Computed values

Task: estimate the GGA-PBEsol result for the band of the antisymmetric C-H stretch of CH3 bonded to three Ru (2 modes per cell) at the reacting site before the step Me* → CH2* + H* (earlier: Me is adsorbed alone) on bare Ru(0001) (1.0 nm² cell).
Answer: bond length averaged over the stretching bonds 1.134 Å

Q: What does rev-vdW-DF2 give for the band of the antisymmetric C-H stretch of CH3 bonded to O (2 modes per cell) at the reacting site before the step OMe* + H* → MeOH (earlier: MeOH dissociates at a bond to H) on bare molybdenum (110) substrate (lateral cell size 1.1 nm²)?
A: The bond length averaged over the stretching bonds is 1.102 Å.

Task: estimate the rev-vdW-DF2 result for the band of the O-H stretch of weakly hydrogen-bonded OH bonded to Ga (one mode per cell) at the reacting site before the step O-H* + HfCl4 → O-HfCl3* + HCl on amorphous InGaZnO<sub>4</sub> surface with 6.9 OH groups per nm² (lateral cell size 1.2 nm²) (remark: one small patch, and a learned potential made the glass).
Answer: bond length averaged over the stretching bonds 0.974 Å

Q: What does rev-vdW-DF2 give for the band of the N-C stretch of CH3 bonded to N (mixed with the C-C stretch of CH3 bonded to C; the lower in wavenumber of 2 such; 3 modes per cell) at the reacting site after the step Hf(NEtMe)4 → Hf(NEtMe)3* + NEtMe* on bare Si(100), with buckled dimers (p(2×2)) (1.2 nm² cell) (remark: the product may have lower forms)?
A: The bond length averaged over the stretching bonds is 1.468 Å.

Task: estimate the rev-vdW-DF2 result for the band of the S-H stretch of weakly hydrogen-bonded SH2 bonded to Zn (the lower in wavenumber of 2 such; one mode per cell) at the reacting site after the step S-H* + MoO2Cl2 → S-MoO2Cl* + HCl on H<sub>2</sub>S-covered zinc-blende ZnS(110) (one molecule per topmost Zn, degree of dissociation into SH and H equal to 1/3) (lateral cell size 1.2 nm²) (remark: the product may have lower forms).
Answer: bond length averaged over the stretching bonds 1.380 Å

Task: estimate the GGA-PBEsol result for the band of the O-H stretch of OH bonded to Hf and Mo (one mode per cell) at the reacting site after the step O-MoF5* + H2O → O-MoF4(OH)* + HF (earlier: MoF6 binds at O-H and loses F as HF) on hydroxylated monoclinic HfO2(-111), with 2.3 terminal OH and 2.3 bridging OH per nm² (1.3 nm² cell) (remark: other bonds also changed, which the equation doesn't show; the product may have lower forms).
Answer: bond length averaged over the stretching bonds 0.975 Å

Q: What does HSE06-D3(BJ) give for the band of the Al-O stretch of OH bonded to two Al (one mode per cell) at the reacting site after the step O-H* + SiMe3Cl → O-SiMe3* + HCl on hydroxylated α-Al2O3(0001), with 15.3 bridging OH per nm² (1.4 nm² cell) (remark: the product may have lower forms)?
A: The bond length averaged over the stretching bonds is 1.805 Å.

Task: estimate the GGA-PBEsol result for the band of the Si-O stretch of OH bonded to Si (mixed with the bend of OH bonded to Si; motion of the slab's own bonds; the higher in wavenumber of 2 such; one mode per cell) at the reacting site before the step O-H* + Si(nPr)(OMe)3 → O-Si(OMe)3* + C3H8 on amorphous SiO2 with 4.1 OH per nm² (1.5 nm² cell) (remark: one small patch, and a learned potential made the glass).
Answer: bond length averaged over the stretching bonds 1.602 Å

Q: What does rev-vdW-DF2 give for the band of the Ge-H stretch of GeH bonded to three Ge (4 modes per cell) at the reacting site after the step S-H* + HfCl4 → S-HfCl3* + HCl on SH/H-terminated Ge(100)-(2×1) (one of each per dimer, all SH on the same side of the dimer row) (lateral cell size 1.3 nm²) (remark: the product may have lower forms)?
A: The bond length averaged over the stretching bonds is 1.548 Å.

Task: estimate the r2SCAN+rVV10 result for the band of the O-H stretch of OH bonded to two Zr (4 modes per cell) at the reacting site before the step O-H* + HfCl4 → O-HfCl3* + HCl on hydroxylated m-ZrO<sub>2</sub>(001) with 7.5 bridging OH/nm² (lateral cell size 1.1 nm²).
Answer: bond length averaged over the stretching bonds 0.961 Å and Cartesian IFC between the bonded atoms in the bond direction 49.5 eV/Å²

Task: estimate the r2SCAN+rVV10 result for the band of the antisymmetric Si-N stretch of NH2 bonded to two Si (one mode per cell) at the reacting site after the step N-H* + MoF6 → N-MoF5* + HF on β-Si<sub>3</sub>N<sub>4</sub>(0001) with 6.0 NH<sub>2</sub>/nm² and 6.0 NH/nm² (lateral cell size 1.5 nm²) (remark: other bonds also changed, which the equation doesn't show; the product may have lower forms).
Answer: bond length averaged over the stretching bonds 1.825 Å and Cartesian IFC between the bonded atoms in the bond direction 9.8 eV/Å²

Q: What does rev-vdW-DF2 give for the band of the Rh-C stretch of CH3 bonded to Al and Rh (one mode per cell) at the reacting site after the step AlMe3 → AlMe2* + Me* on bare rhodium (111) substrate (lateral cell size 1.0 nm²) (remark: the product may have lower forms)?
A: The bond length averaged over the stretching bonds is 2.171 Å.

Task: estimate the rev-vdW-DF2 result for the band of the antisymmetric C-H stretch of CH3 bonded to N (4 modes per cell) at the reacting site after the step SiMe3(NMe2) → SiMe3* + NMe2* on clean GaN(10-10) slab (lateral cell size 1.0 nm²) (remark: the product may have lower forms).
Answer: bond length averaged over the stretching bonds 1.110 Å

Q: What does rev-vdW-DF2 give for the band of the O-H stretch of weakly hydrogen-bonded OH bonded to three La (the higher in wavenumber of 2 such; 2 modes per cell) at the reacting site before the step O-H* + MoO2Cl2 → O-MoO2Cl* + HCl on hydroxylated hexagonal La<sub>2</sub>O<sub>3</sub>(0001) surface with 10.0 OH/nm² (lateral cell size 1.2 nm²) (remark: one of several forms of this termination)?
A: The bond length averaged over the stretching bonds is 0.973 Å.

Q: What does r2SCAN+rVV10 give for the band of the W-C stretch of CH bonded to two C and W (mixed with the skeletal bend at CH bonded to two C and W; skeletal bend at C bonded to two C, N and two W; the higher in wavenumber of 2 such; one mode per cell) at the reacting site after the step aniline → NHPh* + H* (aniline dissociates at a bond to H) on bare tungsten (110) substrate (lateral cell size 1.1 nm²) (remark: the product may have lower forms)?
A: The bond length averaged over the stretching bonds is 2.179 Å, the Cartesian IFC between the bonded atoms in the bond direction is 8.2 eV/Å² and the proportion of the band due to the named motion is 44 %.

Task: estimate the rev-vdW-DF2 result for the band of the C-H stretch of CH bonded to two C and Ru (the higher in wavenumber of 2 such; 8 modes per cell) at the reacting site after the step RuCp2 → C10H9Ru* + H* (RuCp2 dissociates at a C-H bond of a ring) on Ir(111), with a quarter layer of O in fcc hollows (2×2) (lateral cell size 1.0 nm²) (remark: the product may have lower forms).
Answer: bond length averaged over the stretching bonds 1.089 Å

Task: estimate the GGA-PBEsol result for the band of the C-C stretch of CH bonded to two C (mixed with the C-C stretch of CH bonded to two C and Cu; bend of CH bonded to two C and Cu; one mode per cell) at the reacting site after the step RuCp2 → Ru(C5H5)* + C5H5* on bare copper (111) substrate (lateral cell size 0.9 nm²) (remark: the product may have lower forms).
Answer: bond length averaged over the stretching bonds 1.429 Å

Task: estimate the rev-vdW-DF2 result for the band of the Si-O stretch of OH bonded to Si (the lower in wavenumber of 2 such; 10 modes per cell) at the reacting site before the step O-H* + HfCl4 → O-HfCl3* + HCl on 4H-SiC(0001), with one OH on each top Si atom (1.0 nm² cell) (remark: an idealized termination).
Answer: bond length averaged over the stretching bonds 1.670 Å

Q: What does GGA-PBEsol give for the band of the Mo-O stretch of O bonded to two Co and Mo (one mode per cell) at the reacting site after the step MoO2Cl2 → MoO2Cl* + Cl* on bare cobalt (0001) substrate (lateral cell size 0.8 nm²) (remark: the product may have lower forms)?
A: The bond length averaged over the stretching bonds is 1.847 Å.

Q: What does r2SCAN+rVV10 give for the band of the symmetric C-H stretch of CH3 bonded to Si (one mode per cell) at the reacting site after the step SiH3CH3(g) → SiH2CH3* + H* (at the two atoms of one dimer (bare Si and bare Si)) on clean Si<sub>0.25</sub>Ge<sub>0.75</sub>(001)-2×1 (lateral cell size 2.5 nm²) (remark: the product may have lower forms)?
A: The bond length averaged over the stretching bonds is 1.094 Å and the Cartesian IFC between the bonded atoms in the bond direction is 30.2 eV/Å².

Task: estimate the rev-vdW-DF2 result for the band of the antisymmetric Ti-O stretch of O bonded to Mo and three Ti (one mode per cell) at the reacting site after the step O-H* + MoO2Cl2 → O-MoO2Cl* + HCl on O-terminated TiN(111) (a full O layer at the next N sites) with H on 1/3 of the O atoms (lateral cell size 0.9 nm²) (remark: an idealized termination; the product may have lower forms).
Answer: bond length averaged over the stretching bonds 2.133 Å

Task: estimate the GGA-PBEsol result for the band of the Mo-O stretch of O bonded to Mo and Ti (one mode per cell) at the reacting site before the step MoO2Cl* → MoO2* + Cl* (earlier: MoO2Cl2 dissociates at its bond to Cl) on bare (101) facet of anatase-phase TiO<sub>2</sub> (lateral cell size 1.2 nm²).
Answer: bond length averaged over the stretching bonds 1.753 Å